Simulation summary

Formula & Symmetry & Case & Theory & Result & observed \\
\hline
rubidium hydroxide & P2_1/m, no. 11 & (001) in-plane biaxial strain of -0.8% & PBE & lattice constant a 4.190 Å; b 4.209 Å; lattice constant c 6.391 Å; density 3.119 g/cc; average nearest-neighbor distance ⟨dNN⟩ 1.584 Å; shortest O–neighbor distance in the first coordination shell 0.973 Å & unstrained RbOH (P21/m): density = 3.202 g/cm³ (284 K) \\
Bi5 Sb3 & R3m, no. 160 & under 1.5 GPa pressure & r2SCAN & lattice constant a 8.890 Å; lattice constant c 11.71 Å; density 8.762 g/cc; average nearest-neighbor distance ⟨dNN⟩ 2.995 Å; shortest Sb–neighbor distance in the first coordination shell 2.987 Å; longest center-to-vertex distance in the Sb coordination polyhedron 2.993 Å & - \\